Simulation summary

When the perovskite compound KTaO3 ((001) film at -2% biaxial strain, space group P4mm, pseudocubic axes a ≤ b) is calculated with DFT (LDA) (remark: the same calculation in r2SCAN+rVV10 missed its lab check; the cell is polar, so this may be a frozen ferroelectric's response; r2SCAN+rVV10 missed a lab check of how strain shifts anatase's soft mode; the soft mode is very sensitive to the pseudopotentials), the soft phonon frequency for polarization along a is 163 cm^-1, the frequency of the b-polarised soft phonon is 163 cm^-1, the soft TO mode frequency for E ∥ c is 180 cm^-1, the relative contribution of the soft mode to the lattice dielectric constant along a is 0.61, the Δε_soft/ε_ion along b is 0.61 and the relative weight of the soft mode in the phonon part of the permittivity (E ∥ c) is 0.13.

We ran ωB97M-V//r²SCAN+rVV10 on methanethiol adsorbed on non-crystalline Si3N4 with 4.3 surface NH2 and 4.3 surface NH per square nanometer (1.16 nm² cell) (remark: not checked against measurements; one patch of a glass that a learned potential made; the slab has a lower form) and found that its E_ads of the molecule (negative = bound) is -0.57 eV.

We ran r²SCAN + Boltzmann transport with a constant mean free path on monoclinic BaCuN (C2/c) (r2SCAN structure, axes b < c < a) (remark: this method missed its lab check; its Fermi surface is small, so slight doping could change this greatly; it has a gap, or nearly one, in some functional, so may be no metal; the bands' parts of the mean Hall coefficient nearly cancel, so unequal scattering could change even its sign; so anisotropic that a polycrystal's value can lie far from the mean) and found that its Hall carrier concentration nH at 295 K (from the magnitude of the mean RH) is 0.0147 ×10²² cm⁻³ and its μH/λ at 295 K (mean free path λ in nm) is 3.65 cm²/Vs.

When Ru(C2H5)Cp(CO)2 adsorbed on Ru(0001) is calculated with detailed balance with unit sticking on r²SCAN+rVV10//rev-vdW-DF2 (remark: the same calculation in rev-vdW-DF2 missed its lab check on binding energies), the log10 of the thermal desorption rate constant k_des in s⁻¹ at 200 °C is -15.6, the log10 of the thermal desorption rate constant k_des in s⁻¹ at 300 °C is -9.5 and the log10 of the thermal desorption rate constant k_des in s⁻¹ at 400 °C is -5.2.